Computed values

1. ordered Ge₀.₂₅Si₀.₇₅ (space group P4̄m2, #115), Er dopant on a Si site (Er_Si), ordered alloy, Wyckoff 2g, site coordination 2 Si + 2 Ge, d_avg = 2.38 Å: DD-RSH-CAM distance between Er and its nearest neighbor Ge in the +1 charge state 2.69 angstrom, displacement of Er from the lattice site in charge state +1 0.93 angstrom, distance between Er and its nearest neighbor Si in the 0 charge state 2.64 angstrom, displacement of Er from the lattice site in charge state 0 1.45 angstrom, distance between Er and its nearest neighbor Si in the -1 charge state 2.80 angstrom, displacement of Er from the lattice site in charge state -1 0.93 angstrom
2. zinc-blende GeSi (space group F-43m), Er on Si's site: DD-RSH-CAM distance between Er and its nearest neighbor Ge in the +1 charge state 2.70 angstrom, displacement of Er from the lattice site in charge state +1 1.09 angstrom, distance between Er and its nearest neighbor Ge in the 0 charge state 2.70 angstrom, displacement of Er from the lattice site in charge state 0 1.06 angstrom, distance between Er and its nearest neighbor Ge in the -1 charge state 2.76 angstrom, displacement of Er from the lattice site in charge state -1 1.08 angstrom